Q: What does DFT (LDA) give for MgCuAsBr [P4/mmm]?
A: The formation energy per atom is -0.37 eV/atom.

Q: What does SevenNet-l3i5 (machine-learned potential) give for a sheet of BaSn3O4?
A: The formation energy per atom is -1.59 eV/atom.

Task: estimate the PET-OMAD-S (machine-learned potential) result for Cd2InVAs4 [#82].
Answer: formation energy per atom 0.01 eV/atom

Q: What does r²SCAN+rVV10 give for Ta2CrSi6 [#21] (remark: doubtful: it includes the strain energy of another functional's geometry)?
A: The formation energy per atom is -0.33 eV/atom.